DFT results

RbZnScBr6 (P312) / r2SCAN (remark: doubtful) / electron effective mass: 1.41 m_e
GaB4AsP3Sb (#1) / r2SCAN (remark: doubtful) / electron effective mass: 0.31 m_e
xenon dibromide (XeBr2) (#139) / LDA (remark: doubtful) / electron effective mass: 0.36 m_e
P2SSe2 (#12) / LDA (remark: doubtful: it relaxed to a cell whose proportions differ from the given one's by over 8%) / electron effective mass: 0.16 m_e
Ga2AlB2Sb5 (R3m) / HSE06 (remark: doubtful: the gap is so narrow that the bands may be inverted) / electron effective mass: 0.19 m_e
CaTaNO2 (#99) / SCAN / electron effective mass: 0.61 m_e
Cu2TiCl6 (R3) / r2SCAN+D3(BJ) (remark: doubtful) / electron effective mass: 3.80 m_e
CsRbNaAlH6 (F-43m) / LDA / electron effective mass: 0.37 m_e
RbNaCdSnS4 (#82) / r2SCAN / electron effective mass: 0.31 m_e
ZnTa2O6 (Imm2) / r2SCAN+rVV10 / electron effective mass: 0.78 m_e
ordered In0.4Ga0.4Al0.2Sb (#119) / HISS / electron effective mass: 0.06 m_e
NaRhTe2 (#166) / LDA (remark: doubtful: the gap is so narrow that the bands may be inverted) / electron effective mass: 0.37 m_e